polar orthorhombic ZrO2 (space group 29) with cation-site Mg at 3.12% and compensating O vacancies on 1.56% of the O sublattice, clamped to the polar phase's (111) plane at +1% biaxial strain, in its own lowest orientation, one quasi-random Zr31MgO63 cell by r2SCAN+rVV10 -> mean Bader charge on Mg atoms 1.77 e, mean Bader charge on Zr atoms 2.69 e, mean Bader charge on O atoms -1.35 e
non-polar orthorhombic (Pbcn) HfO2 with Mg on 3.12% of the cation sites and compensating vacancies on 1.56% of the O sites, clamped to the polar phase's (111) plane at +3% biaxial strain, in its own lowest orientation, one quasi-random Hf31MgO63 cell by r2SCAN+rVV10 -> mean Bader charge on Mg atoms 1.76 e, mean Bader charge on Hf atoms 2.74 e, mean Bader charge on O atoms -1.37 e
Mg-doped tetragonal (P42/nmc) Hf0.5Zr0.5O2 with Mg on 3.12% of cation sites and compensating vacancies on 1.56% of O sites, clamped to the polar phase's (001) plane at -1% biaxial strain, in its own lowest orientation, one quasi-random Zr16Hf15MgO63 cell by r2SCAN+rVV10 -> mean Bader charge on Mg atoms 1.77 e, mean Bader charge on Hf atoms 2.73 e, mean Bader charge on Zr atoms 2.69 e, mean Bader charge on O atoms -1.36 e
Mg:HfO2 in the non-polar Pbcn phase, with Mg on 3.12% of cation sites and compensating V_O on 1.56% of O sites, stress-free, one quasi-random Hf31MgO63 cell by r2SCAN+rVV10 -> mean Bader charge on Mg atoms 1.76 e, mean Bader charge on Hf atoms 2.73 e, mean Bader charge on O atoms -1.37 e
Mg-doped tetragonal (P42/nmc) Hf0.5Zr0.5O2 with Mg on 3.12% of cation sites and compensating vacancies on 1.56% of O sites, stress-free, one quasi-random Zr16Hf15MgO63 cell by r2SCAN+rVV10 -> mean Bader charge on Mg atoms 1.77 e, mean Bader charge on Hf atoms 2.73 e, mean Bader charge on Zr atoms 2.70 e, mean Bader charge on O atoms -1.36 e
tetragonal (P42/nmc) ZrO2 co-doped with 3.12 at.% Mg and 3.12 at.% Mo (cation basis), stress-free, one quasi-random Zr30MgMoO64 cell by r2SCAN+rVV10 -> mean Bader charge on Mg atoms 1.78 e, mean Bader charge on Zr atoms 2.70 e, mean Bader charge on Mo atoms 2.81 e, mean Bader charge on O atoms -1.34 e